| Formula | Symmetry | Functional | Remark | Result | observed |
|---|---|---|---|---|---|
| SrCaNd2Co4 | Pm | r2SCAN | 4f moments left out | highest magnetic moment on any atom 1.63 μB; spontaneous magnetization 0.00 T; magnitude of the spin polarization at the Fermi level 0.00 %; ferromagnetic stabilization energy relative to the lowest competing magnetic order -20 meV per magnetic atom | - |
| Cr2SnO5 | #9 | r²SCAN+U+rVV10 | - | magnetic moment 0.00 μB per atom | - |
| RaCu2O3 | #141 | r²SCAN+U | - | magnetic moment 0.00 μB per atom | - |
| YMn2GaZr2N6(010) surface | #8 | r2SCAN | - | E_vac − E_VBM 4.20 eV | - |
| Hf4CoPd5Sn4 | P-42m | r2SCAN | - | volume 18.9 Å3/atom | - |
| VSiO3(01-12) surface | #148 | r2SCAN | - | surface formation energy 1.48 J/m2 | - |
| (NO2)Cu2F5(20-1) surface | #15 | r²SCAN+rVV10 | - | surface formation energy 0.47 J/m2 | - |
| Nb2Fe3Sn | P63/mmc | r2SCAN | - | modulus of rigidity 70 GPa; E 183 GPa | - |
| LaCuSiTe4 | P2/c | r²SCAN+rVV10 | - | ρ_calc 5.63 g/cm3; energy relative to competing phases 119 meV/atom; E_coh 3.96 eV per atom; DOS at the Fermi level 0.44 per eV per atom | - |
| Na3CrO4 | Pmn21 | r²SCAN+U | - | B0 51 GPa | - |
| ScSbS3 | #62 | HSE06+D3 | - | formation energy -1.23 eV per atom | - |
| SrMoFe | #63 | r2SCAN | - | magnetic moment 0.00 μB per atom | - |
| MnPt2AsF3 | Pc | r²SCAN+rVV10 | - | formation energy -1.68 eV per atom | - |
| Hf2GeN4 | Cmmm | r2SCAN | - | ρ_calc 9.45 g/cm3; energy relative to competing phases 293 meV/atom; E_coh 6.12 eV per atom; DOS at the Fermi level 0.09 per eV per atom | - |
| Ru2InSb5 | #14 | r²SCAN+rVV10 | - | formation energy -0.21 eV per atom | - |
| B3NO6 | #5 | HSE06 | - | theoretical Eg (direct) 2.91 eV | - |
| Sc2CoP | #38 | r2SCAN | - | magnetic moment 0.00 μB per atom | - |
| Ruddlesden-Popper strontium orthotitanate | - | the RPA on formation and cohesion (on r²SCAN's orbitals) | - | RPA cohesive energy 5.82 eV per atom | - |
| W2Ge | Pmma | r2SCAN | - | magnetic moment 0.00 μB per atom | - |
| spinel cadmium chromium selenide | #227 | HSE06 | - | theoretical bandgap 1.30 eV | band gap 1.32 eV (spinel) |
| CoMn2S3 | #8 | r²SCAN+rVV10 | - | magnetic moment 0.00 μB per atom | - |
| NbAl | P4/nmm | the learned potential PET-MAD, at its own relaxed structure and not DFT's | - | equilibrium volume predicted by a machine-learned interatomic potential 17.39 Å3/atom; MLIP formation energy (MLIP-relaxed structures) -0.211 eV per atom; ML-potential decomposition energy (negative if stable, all structures relaxed with the same potential) 183 meV/atom | - |
| BiBeRuO5 | #2 | r2SCAN | - | volume 11.3 Å3/atom | - |
| Rh2FeIn(221) surface | #225 | r2SCAN | - | surface formation energy 1.89 J/m2 | - |
| Li8Mn3Ge4O15 | Cm | r²SCAN+U | - | B0 77 GPa | - |
| Ba2Mn2Fe7AlO16 | #3 | r²SCAN+U | - | magnetic moment 0.00 μB per atom | - |
| MnNi3 | #194 | PBEsol | - | B0 196 GPa | - |
| Ag4WTe4 | #1 | r²SCAN+rVV10 | - | magnetic moment 0.00 μB per atom | - |
| LaMn2SiC | #63 | r2SCAN | - | modulus of rigidity 73 GPa; E 173 GPa | - |
| YPSe3 | P21 | r²SCAN+rVV10 | - | formation energy -1.09 eV per atom | - |
| BaHf15O31 | #1 | r2SCAN | - | volume 12.0 Å3/atom | - |
| NaRuO3 | Pnma | HSE06 | - | theoretical Eg (direct) 1.42 eV | - |